First-principles data

formula, symmetry, system, theory, remark, result
Al3PAs2, "Pm, No. 6", "point defect P_Al^{×} (site 3 of 6), 48-atom supercell", LDA, -, calculated widest DOS gap near the Fermi level E_F 0.758 eV; calculated energy separation between the highest filled and lowest empty states 0.263 eV
Sr2CaLaNi8, "R3m, No. 160", -, SevenNet-0 (machine-learned potential), -, Debye temperature from elastic wave velocities 245.2 K
Pd2B, Pnnm, "W substituting for Pd, 1 in 16", PBEsol, -, mean density of states in a window of roughly ±0.4 eV centred on E_F 0.346 states/eV per atom
HfZrO4, I41md, "neutral Hf vacancy, 48-atom cell", BEEF-vdW, -, total magnetic moment per cell 4 μB; largest local spin magnetic moment μ_spin 0.632 μB
Pb4CdSTe4, "R-3m, No. 166", -, PET-OMAD-S (machine-learned potential), -, G_VRH 16.66 GPa; polycrystalline Young's modulus (Hill) 44.46 GPa; elastic stiffness c11 64.34 GPa; elastic stiffness c12 31.06 GPa; elastic stiffness c13 38.35 GPa; elastic stiffness c33 58.39 GPa
Pt2NiAg, -, "(11-20)-cut slab, thickness ≈ 8 Å, Cu substituted for the outermost Ag", r2SCAN, -, mean density of states in a window of roughly ±0.2 eV centred on E_F 0.713 states/eV per atom; spin polarisation near the Fermi level -49.63 %; largest local spin magnetic moment μ_spin 1.100 μB
Mg6Pd5Sn, "Immm, No. 71", -, PET-OMAD-S (machine-learned potential), doubtful: it relaxed to a cell whose proportions differ from the given one's by over 8%, atomic volume 16.5 Å^3/atom
Mg2RhIn3, "Pmma, No. 51", "point defect Mg_In^{×} (8-fold site), 24-atom supercell, elemental reference states", PBEsol, -, formation energy 0.24 eV
HfTiVTa2C5, "Pm, No. 6", -, MACE-MPA-0 (machine-learned potential), -, polycrystalline shear wave velocity 4.355 km/s; Debye temperature from elastic wave velocities 648.6 K
Ga2Sn2Bi, I4/mmm, "(100) surface, 7.7 Å film", WC, -, electron work function 4.00 eV
fergusonite lutetium orthoniobate, -, "point defect Sr_Lu, 1 out of 4", r2SCAN, -, total magnetic moment per cell 1 μB; largest local spin magnetic moment μ_spin 0.116 μB
KLi2AcBi2, "P-3m1, No. 164", -, PET-OMat-S (machine-learned potential), without LO-TO splitting, highest phonon wavenumber at q = 0 (without LO–TO splitting) 313 cm-1
TiNi7, "Fm-3m, No. 225", "point defect V_Ti^{×}, 32-atom supercell", r2SCAN, -, average nearest-neighbor outward relaxation at the defect site -0.057 Å; maximum change in position of a host atom 0.057 Å
ZrS, P4/nmm, -, GFN1-xTB (tight binding), -, mean density of states in a window of roughly ±0.4 eV centred on E_F 3.405 states/eV per atom
TiPSe, -, "(001) film, about 12 Å thick (on the ordered crystal's own axes), with S for the outermost Se", LDA, -, electron work function 5.29 eV
MgIn2Ga, "F222, No. 22", -, MACE-MPA-0 (machine-learned potential), doubtful: the cell and its end members may not have kept one structure, formation energy referenced to the I4/mmm phases of In3Ga and Mg3Ga -27.95 meV atom⁻¹
MgCd2Y4Ag, "I4mm, No. 107", -, SG4, doubtful: it includes the strain energy of another functional's geometry, formation energy referenced to the P4/mmm phases of Mg3Y4Ag and Cd3Y4Ag -0.164 meV atom⁻¹
CuGa4Al, I4/mcm, -, r2SCAN, -, mean density of states in a window of roughly ±0.4 eV centred on E_F 0.286 states/eV per atom
Ga2Al2NP3, P1, "neutral Ga-on-P antisite (site 2 of 3), 32-atom cell", r2SCAN+D3(BJ), -, calculated energy separation between the highest filled and lowest empty states 0.063 eV
W2S3Te, "C2/m, No. 12", -, HSE06+D3(BJ), -, calculated smallest direct gap 1.831 eV; hole conductivity effective mass (directional harmonic mean) 0.731 m₀
RbK2OsO4, I-4m2, "(100) surface, 9.5 Å film", MACE-MPA-0+D3(BJ) (machine-learned potential), -, surface formation energy 0.76 J/m2
InSbO3, "R3m, No. 160", "(11-20) facet, 11.9 Å thin film", HSE12s, "doubtful: the cells may differ in a second way, such as a distortion that only some of them made, so their differences needn't come from the stated change", calculated smallest direct gap 4.351 eV
PdGeS2Se, "C2/m, No. 12", -, vdW-DF-cx, -, effective mass of electrons 0.33 m₀
GdAl3C3, "P6_3/mmc, No. 194", "point defect C_Al^{×} (4-fold site), 42-atom supercell", PBEsol, -, average nearest-neighbor outward relaxation at the defect site -0.349 Å; maximum change in position of a host atom 0.394 Å
MnRuCoGa, F-43m, "(110) surface, 4.1 Å film", HSE06, -, calculated energy band gap 0.00 eV
MnIrCoAl, F-43m, "(110) surface, 8.3 Å film", HSE06, doubtful: it includes the strain energy of another functional's geometry, surface formation energy 1.94 J/m2
Sc3Zr2Co2, "C2/m, No. 12", "(001) facet, 22.3 Å thin film", PBEsol, -, mean density of states in a window of roughly ±0.2 eV centred on E_F 1.244 states/eV per atom
ScTe3, -, "neutral Te vacancy (6-fold site) in a sheet, 32-atom cell", LDA, doubtful, electron work function 4.91 eV
CaLa3Rh4Sn8, Cm, -, r2SCAN, -, atomic volume 23.5 Å^3/atom
CdInSbSe, -, "(11-20)-cut slab, thickness t ≈ 9 Å (ordered-cell indices), Bi substitution at the outermost Sb sites", PBEsol, -, average nearest-neighbor distance 2.674 Å; distance between the outermost atomic planes 7.978 Å; substituent–host nearest-neighbor distance in the film 2.843 Å
GaAl2As3, "Cmc2_1, No. 36", "(010) facet, 10.4 Å thin film", HSEsol, -, calculated energy band gap 1.95 eV
Sc2InS, "R-3m, No. 166", "(11-20) facet, 5.3 Å thin film", PBEsol, -, surface formation energy 1.27 J/m2